Computed values

[r2SCAN+SOC] ZrIn2Ga in No. 139, (100) facet, thickness t = 6.1 Å: density of states within about 0.2 eV of the Fermi level = 0.592 states/eV per atom
[DFT-PBEsol] Mg5In in Amm2, (100) surface, 6.5 Å film: density of states within about 0.2 eV of the Fermi level = 0.555 states/eV per atom
[DFT-PBEsol] RhPd, (11-20) film, about 10 Å thick, with Au for the outermost Pd: density of states within about 0.2 eV of the Fermi level = 1.617 states/eV per atom
[DFT-r2SCAN] Nb2WMo3 in Cmmm, (010) surface, 13.5 Å film (remark: doubtful): density of states within about 0.2 eV of the Fermi level = 0.587 states/eV per atom
[DFT-PBEsol] Ca2Pd2Cu in Immm, (100) surface, 8.5 Å film: density of states within about 0.2 eV of the Fermi level = 0.327 states/eV per atom
[r2SCAN+rVV10] Sc5PtNi4 in No. 123, (101) facet, thickness t = 9.3 Å: density of states within about 0.2 eV of the Fermi level = 0.727 states/eV per atom
[DFT (LDA)] TaRh in P4/mmm, (101) surface, 13.7 Å film: density of states within about 0.2 eV of the Fermi level = 0.686 states/eV per atom
[r2SCAN-L] Ga2S2Te in R-3m: density of states within about 0.2 eV of the Fermi level = 0.234 states/eV per atom